[r²SCAN] Y6CoBi2 in P-62m: abs(ΔV)/number of F atoms inserted = 6.6 Å³
[r2SCAN+rVV10] hexagonal La3SbSe2 in P63/mmc, element: F: abs(ΔV)/number of F atoms inserted = 5.8 Å³